With r2SCAN+rVV10, we obtain for the etch step *InF2 + HF(g) → *InF2-F + H (on 1 O), where F is shared with In and In (HF splitting its H-F bond; once the site has reacted with 2 HF) on bare bixbyite In2O3(111) (1.78 nm² cell) a length of the new indium–fluorine bond in the reaction product of 2.42 angstrom.